DFT results

Compound, System, Functional, Shortest nonbonded distance from S of the adsorbed species to Si of the substrate surface [Å]
EtSH adsorbed on α-quartz SiO2(0001) with 9.7 F per nm², "coverage 0.70 × 10¹⁴ cm⁻², molecular state", r²SCAN+rVV10, 3.62